1. VPd5Si (P4/mmm): PET-OMat-S (machine-learned potential) atomic volume 15.1 Å³ per atom
2. intermetallic MgZrCo2 (Fm-3m), (110) plane strained biaxially by +1.5%: EAM (force field) atomic volume 16.3 Å³ per atom
3. Ru7Rh2Ni (P3m1), -1.5% biaxial strain in the (0001) plane: r²SCAN atomic volume 13.0 Å³ per atom
4. Ge2BiSe3 (C2/m): rev-vdW-DF2 atomic volume 28.4 Å³ per atom